First-principles data

At the DFT (r2SCAN) level, V4GaSiC2 (No. 187) shows a G of 131 GPa, a modulus of elasticity in tension of 323 GPa, a lateral contraction ratio ν of 0.23, a theoretical density of 5.89 g/cc, a hydrostatic bulk modulus of 202 GPa and a universal anisotropy factor A_U of 0.38.

At the hybrid DFT (HSE06) level, BiMnSn2Se5 (Cmc21) shows a computed band-gap energy of 0.00 eV.

According to DFT (r2SCAN), KAmMo2O8 (No. 15) has a formation energy relative to the convex hull of 12 meV atom⁻¹, an atomization energy per atom of 5.58 eV atom⁻¹, a theoretical density of 6.05 g/cc and a formation enthalpy with spin-orbit coupling of -2.501 eV atom⁻¹.

At the DFT (r2SCAN) level, LaPdPt3B (No. 191) shows an electronic density of states N(E_F) with SO coupling of 0.34 per eV per atom.

According to hybrid DFT (HSE06), BaSbF7 (No. 2) has a computed band-gap energy of 5.66 eV.

At the DFT (r2SCAN) level, SrVGe3 (P63/mmc) shows an occupation n_3d per V atom of 4.0, a mean energy of the filled vanadium 3d states measured from the Fermi level of -1.71 eV, an occupation n_4s per Ge atom of 1.5, a mean energy of the filled germanium 4s states measured from the Fermi level of -8.53 eV, an occupation n_4p per Ge atom of 3.0 and a mean energy of the filled germanium 4p states measured from the Fermi level of -2.73 eV.

At the DFT (r2SCAN) level, LaCo2As2 (No. 129) shows a Co–As nearest-neighbor distance of 2.35 Å and a La–As nearest-neighbor distance of 3.15 Å.

At the r2SCAN with spin–orbit coupling level, BaSe2 (C2/c) shows a valence-band spin splitting of 0.00 meV, a k-linear spin-splitting coefficient of the valence band of 0.00 eV Å, a spin-splitting energy ΔE (CB) of 0.00 meV and a CB spin-splitting coefficient α of 0.00 eV Å.